Computed values

DD-PBE0 + transition-state theory with r2SCAN prefactors predicts that an O vacancy in amorphous InGaZnO4 (cooled at 3 K/ps) (168-atom sample no. 2) (remark: a learned potential made the glass; not checked against measurements; corrected for the glass's own relaxation) has a log10 D (cm²/s) at 100 °C, q = +2 of -21.9, a log10 D (cm²/s) at 200 °C, q = +2 of -17.1, a log10 D (cm²/s) at 300 °C, q = +2 of -13.9 and a log10 D (cm²/s) at 400 °C, q = +2 of -11.8.